DFT results

tetragonal Zr2Pt2GaSb in I-42d was studied in DFT (r2SCAN), where its mean atomic volume equals 20.7 A^3/atom.

monoclinic TlScGeSe3 in P2_1/m was studied in r²SCAN+rVV10, where its me* along b equals 0.30 m_e, its conduction-band effective mass at 2° from the normal to the (001) plane equals 1.6 m_e and its electron effective mass at 2° from the a axis equals 1.9 m_e.